DFT results

Compound & Symmetry & Case & Method & Remark & Result \\
\hline
(101) face of alpha-cristobalite SiO₂ carrying 4.9 hydroxyls per square nanometre as single silanols & - & surface O atom (bonded to H and Si, and to Al of the adsorbate; 0.1 Å below the adsorbate-free surface's top heavy atom) beside reacted AlCl (turned into AlClHO (with OH from the slab, on O and Si)), at a coverage of 0.61/nm² & r²SCAN ΔSCF on r²SCAN+rVV10 geometries & its lab check passed, but had no case like this; other products may be lower & O 1s BE (vs. E_vac of the adsorbate-free surface, one-point calibration to experiment) 540.06 eV; ΔBE(O 1s) vs. the substrate peak 2.09 eV; initial-state part of BE(O 1s) − BE(substrate O 1s) 1.88 eV; O 1s final-state shift vs. the substrate line 0.21 eV \\
splitting of chemisorbed CH₂CC into adsorbed CHCC and a hydrogen adatom on Si-terminated MoSi₂(112) with the tetragonal structure & - & - & rev-vdW-DF2 & this method missed its lab check & activation energy from the adsorbed reactant 0.92 eV \\
Sc-doped zinc-blende AlN (50% of cations replaced) & - & fully relaxed, single Al₂₄Sc₂₄N₄₈ SQS & r²SCAN+rVV10 & not checked against measurements & energy referenced to the wurtzite polymorph 151.9 meV per formula unit \\
Ta(NtBu)(NEt2)3 adsorbed on a free monolayer of MoS2, with one top S in 16 missing & - & coverage 0.72 per nm², intact & HSE06-D3//r²SCAN+rVV10 & not checked against measurements; the gap nearly closes, so it's sensitive to the cell and method & adsorption energy, negative when adsorption is favourable -1.50 eV \\
the reaction Ta((CH3)3CN)(N(CH3)2)* → Ta((CH3)3CN)* + N(CH3)2* on N-terminated ε-TaN(10-11) & - & - & r²SCAN+rVV10//rev-vdW-DF2 & the same calculation in rev-vdW-DF2 missed its lab check; only an estimate, as no saddle converged & activation energy from the adsorbed reactant 0.66 eV \\
a-Si₃N₄ with 4.3 NH₂/nm² and 4.3 NH/nm² & - & reaction [C11H19O2]* + HfCp(NMe2)3 → NMe2* + [C11H19O2]Hf(C5H5)(NMe2)2 (HfCp(NMe2)3 = (cyclopentadienyl)tris(dimethylamido)hafnium) at a full inhibitor layer of 2,2,6,6-tetramethyl-3,5-heptanedione (enol) (bound by Hthd + NH2* → C11H19O2* + NH3; 1.7 per nm²), supercell area 1.16 nm², p_gas = 10 Pa & transition-state theory on HSE06-D3(BJ)//r²SCAN+rVV10 & not checked against measurements; from a constrained structure, not a true saddle; its edge-sharing tetrahedra may be unusually reactive; one patch of a glass that a learned potential made; the final products' energy is unknown; the slab has a lower form; with estimated vibrations & log10 of the net rate per site in s⁻¹ at 150 °C, ignoring competing reactions -89.7; log10 of the net rate per site in s⁻¹ at 250 °C, ignoring competing reactions -73.4; log10 of the net rate per site in s⁻¹ at 350 °C, ignoring competing reactions -62.3 \\
an isolated pair of neutral Li and Kr atoms & - & lowest electronic state found & scalar-relativistic r²SCAN & - & energy of the highest occupied orbital at an internuclear distance of 0.35 Å -3.06 eV; energy of the highest occupied orbital at an internuclear distance of 0.4 Å -2.77 eV; energy of the highest occupied orbital at an internuclear distance of 0.45 Å -2.60 eV; energy of the highest occupied orbital at an internuclear distance of 0.5 Å -2.55 eV; energy of the highest occupied orbital at an internuclear distance of 0.6 Å -2.59 eV; energy of the highest occupied orbital at an internuclear distance of 0.7 Å -2.76 eV \\
gas-phase dissociation Mo(EtCp)2⁺ → Mo(EtCp) + EtCp⁺ & - & - & ωB97M-V//ωB97X-D3(BJ) & not checked against measurements; a ground state's spin is unsure & dissociation energy D_0 7.83 eV \\
(100)-oriented Si₀.₅Ge₀.₅ in the 2×1 dimer reconstruction with one chemisorbed H at every dimer atom & - & C atom (in C5H9N2, which has no bond to the surface; bonded to 3 H and N; one of 2 alike) of reacted 1,3-dimethylimidazol-2-ylidene (turned into C5H9N2 (with H from the slab, with no bond to the surface)), at a coverage of 0.82/nm² & HSE06 ΔSCF on r²SCAN+rVV10 geometries & not checked against measurements; one random arrangement of the alloy; other products may be lower & core-level C 1s binding-energy shift (relative to C bonded to 3 H and N in gaseous IMe) -0.72 eV \\
gaseous RhH(OAc)2⁻ & - & doublet, anion of: bis(acetato)hydridorhodium & ωB97X-D3(BJ) & - & largest O–Rh–O bond angle 172 degrees \\
cubic Ni-Al compound NiAl & Pm3̄m & Zr diffusion via vacancies, substituting for Al, as a complex with a vacant Al site & RPBE on r²SCAN geometries & not checked against measurements; an upper bound; activation energies built on it missed their lab check & Em (3D) 1.91 eV; E_saddle,max (solute hops) − E_min (solute–vacancy pair) 0.97 eV \\
cubic ordered InAs₀.₂₅P₀.₇₅ & P4̄3m & point defect F_P, alloy with ordered site occupancies & r²SCAN+rVV10 with HSE06 band edges & - & zero-phonon transition energy for hole capture by the q = +1 defect 0.69 eV; relaxation energy for hole capture in charge state +1 0.84 eV; mean phonon energy of the q → q + 1 hole-capture transition with q = +1 13 meV; HR factor S, lower limit (h⁺ capture, charge state +1) 63.1; classical barrier height Eb for nonradiative h⁺ capture at q = +1 0.01 eV \\
amorphous HfO2 with 6.7 F per nm² & - & ligand transfer F* + AlCl(CH3)2 → CH3* + AlFCl(CH3), which hands CH3 to a top Hf atom (originally bonded to 5 F and 1 O), 1.19 nm² cell & r²SCAN+rVV10 & not checked against measurements; one patch of a glass that a learned potential made; the surface is metastable, as it has a lower form & ΔE_ads before reaction (negative if bound) -1.98 eV; ΔE_rxn (separated reactants → separated products) 0.33 eV; reaction energy with products still adsorbed, relative to the separated reactants -1.45 eV; energy of the desorbed gaseous product relative to its adsorbed state 1.79 eV \\
the Si vacancy on Si-terminated W5Si3-type W5Si3(101) & - & top atoms shifted to the lowest form found in the cut's own cell & RPBE & the same calculation in r2SCAN missed its lab check on pure metals' adatoms; a lower form of the defect may exist; uses lower magnetic states in which it wasn't relaxed & Em (∥ [1̄1̄1]) 1.75 eV; sum of formation and migration energies for diffusion along [1̄1̄1], stoichiometric composition at 300 °C 2.25 eV \\
bare Cu(111) surface & - & reaction TaCl5 → TaCl4* + Cl* at a full inhibitor layer of aniline (bound by aniline → C6H6N* + ½ H2; 5.4 per nm²), supercell area 1.48 nm², p_gas = 10 Pa & transition-state theory on rev-vdW-DF2//r²SCAN+rVV10 & not checked against measurements; a surface atom is drawn up, over an unknown barrier; from a constrained structure, not a true saddle; its electronic state is in doubt; the final products' energy is unknown; with estimated vibrations & log10 of the net rate per site in s⁻¹ at 250 °C, ignoring competing reactions -21.5; log10 of the net rate per site in s⁻¹ at 400 °C, ignoring competing reactions -16.8; log10 of the net rate per site in s⁻¹ at 550 °C, ignoring competing reactions -13.7 \\
the reaction N2H4* → 2 NH2* on Ru(0001) precovered with 1.3 (EtCp) per nm² & - & 1.59 nm² cell & rev-vdW-DF2 & this method missed its lab check on clean surfaces' barriers & activation energy from the adsorbed reactant 0.34 eV; reverse barrier height, Eb,rev, from products at infinite separation on the surface 2.03 eV \\
aqueous conversion of [Ce(C6H5O7)(H2O)6] (capped square antiprismatic, doublet, ligand bound by 1 alcohol OH and 2 carboxyl O, protonated at coordinated alcohol O) to [Ce(C6H5O7)(H2O)5] (dodecahedral, doublet, ligand bound by 1 alcohol OH and 2 carboxyl O, protonated at coordinated alcohol O) & - & balanced by liquid water; ligand, in any protonation state: citrate & r²SCAN-D4/SMD//B3LYP-D4 with no outer waters & not checked against measurements; Ce's f orbital was held fixed, which can move it by several kJ/mol & standard-state Gibbs free energy change (25 °C) -1.1 kJ mol⁻¹ \\
rutile TiO2 & - & (111) film clamped to the lattice of MoO2, space group C2/c, the ideal rutile cell's axes a ≤ b & PBEsol on r²SCAN+rVV10 geometries & this method missed its lab check & ε∞ along a 6.41; optical dielectric constant along the b axis 6.41; electronic (ion-clamped) permittivity along c 8.20 \\
CHCHCHCHCCHO* + O* → CCHCHCHCCHO* + OH* step on the (211) surface of Ir & - & - & RPBE//rev-vdW-DF2 & a much lower path may exist & energy barrier measured from the isolated adsorbed reactants 2.35 eV \\
α-Al₂O₃ & - & (Si_Al–Hᵢ) defect complex, charge -1, spin 1/2, about C3 symmetry, nucleus: H with 1 Si at 1.41 Å and 1 Al at 1.77 Å, part of the defect, 1.41 Å from the atom with the most spin & DD-PBE0 on HSE06 geometries & - & A_iso(¹H) 11.2 MHz; ¹H dipolar hyperfine coupling T (A∥ = a_iso + 2T) 4.62 MHz; Voronoi spin population of the atom 0.005 electrons \\
non-crystalline InGaZnO₄ formed by cooling at 3 kelvin per picosecond & - & O atom (bonded to 1 In, 2 Ga and 1 Zn; 3.50 Å from the defect) at interstitial H (charge -1; as a hydroxyl; nearest metals Ga at 2.3 Å, Zn at 2.5 Å, Zn at 2.6 Å, In at 3.0 Å and Zn at 3.1 Å) & LAK on r²SCAN geometries & such values missed their lab check; a learned potential made the glass; it may ionize in a larger cell; metals trap two of the electrons, and in HSE06 such forms are almost never as stable as charge +1; the sign means little, as η is near 1 & NQCC C_Q for ¹⁷O -3.64 MHz \\
bare W(110) surface & - & H2 adsorbed on a full inhibitor layer of trimethoxy(propyl)silane (bound by Si(nPr)(OMe)3 → SiC5H13O2* + CH2O* + ½ H2; 2.0 per nm²), 1.48 nm² supercell & r²SCAN+rVV10 & the reference surface relaxed to a lower form & adsorption-induced change in cell dipole moment, positive with the positive end outward 0.00 e Å; work function change upon adsorption 0.00 eV; zero-point energy correction to the adsorption energy 0.03 eV; adsorption entropy from harmonic vibrational frequencies at 250 °C and 1 bar -50 J/(mol K) \\
molybdenum (100) surface, bare before adsorption, with 1.3 × 10¹⁴ N atoms/cm² adsorbed & - & reaction 1/2 N2(g) → N(surface), 0.79 nm² surface cell & rev-vdW-DF2//r²SCAN+rVV10 & r2SCAN+rVV10 missed its lab check; r2SCAN+rVV10's magnetism here may be an artefact & mean ΔE_rxn from zero up to this coverage -2.41 eV \\
gaseous GaCl2(OPh) & - & name: dichloro(phenoxo)gallium & ωB97X-D3(BJ) & - & center–ligand internuclear distance R(Ga–Cl) 2.105 Å; internuclear separation R(Ga–O) 1.770 Å; chlorine–gallium–chlorine angle 121 degrees; smallest angle between Ga–Cl and Ga–O bonds at the same Ga atom 117 degrees; largest ∠Cl–Ga–O 122 degrees \\